DFT results

r²SCAN+rVV10 with HSE06 band edges predicts that the interface between iridium(001) and β-gallia-structured gallium oxide (100) has a barrier height Φ_Bn of 0.803 eV. Measurements on Ir on Ga2O3 (β) find a Schottky barrier for electrons of 1.29 eV (n-type, e-beam evaporated contact, ideality factor 1.45, I-V).

r²SCAN+rVV10 with HSE06 band edges gives 1L indium monoselenide on a platinum(100) electrode (remark: this method failed a lab check: a barrier's change between two contacts, against spectra) a barrier height Φ_Bn of 0.631 eV and a barrier height Φ_Bp of 1.78 eV.

r²SCAN+rVV10 with HSE06 band edges gives dititanium carbide (110) on top of potassium auride oxide (110) (remark: this method failed a lab check: a barrier's change between two metals on one substrate) a barrier height Φ_Bn of 0.000374 eV and a barrier height Φ_Bp of 1.41 eV.

r²SCAN+rVV10 with HSE06 band edges predicts that Pt₆Si₅(001) on top of cubic cadmium sulfide (110) (remark: this method failed a lab check: a barrier's change between two metals on one substrate) has a barrier height Φ_Bn of 0.456 eV and a barrier height Φ_Bp of 1.65 eV.

r²SCAN+rVV10 with HSE06 band edges gives P4/mmm FePd(001) on Fm-3m MgO(100) (remark: this method failed a lab check: a barrier's change between two metals on one substrate) a barrier height Φ_Bn of 3.72 eV and a barrier height Φ_Bp of 2.97 eV.

r²SCAN+rVV10 with HSE06 band edges gives triiron silicide (100) on top of AlInN₂(100) [wurtzite (11-20)] (remark: this method failed a lab check: a barrier's change between two metals on one substrate) a barrier height Φ_Bn of 0.752 eV and a barrier height Φ_Bp of 1.76 eV.

r²SCAN+rVV10 with HSE06 band edges gives Mo₃B₂(100) on top of bismuth dioxide (11-1) (remark: this method failed a lab check: a barrier's change between two metals on one substrate) a barrier height Φ_Bn of 0.284 eV and a barrier height Φ_Bp of 2.03 eV.

r²SCAN+rVV10 with HSE06 band edges predicts that Nb₂Se₃(10-1) on top of cubic cadmium selenide (110) (remark: this method failed a lab check: a barrier's change between two metals on one substrate) has a barrier height Φ_Bn of 0.199 eV and a barrier height Φ_Bp of 1.19 eV.